LaAg2Al4 in Cmmm
functional: r2SCAN
absorption of a small sphere in water (400 to 700 nm): 13 μm²/μm³
absorption of a small sphere in water (700 to 1350 nm): 3.1 μm²/μm³

NiPt3O8 in R-3m
functional: r2SCAN+rVV10 shifted to the HSE06 gap
refractive index at 589 nm (across c): 3.82
refractive index at 589 nm (along c): 2.40